First-principles data

r2SCAN gives Ba₆ZrS₈ (Fm3̄m, no. 225) a theoretical density of 3.91 g/cm^3, a formation energy with respect to competing phases of 33 meV atom⁻¹ and a cohesive energy per atom of 5.07 eV/atom.

r2SCAN gives WRh (Pmma) a theoretical density of 16.29 g/cm^3, a formation energy with respect to competing phases of 55 meV atom⁻¹, a cohesive energy per atom of 6.85 eV/atom and a DOS at EF of 0.69 per eV per atom.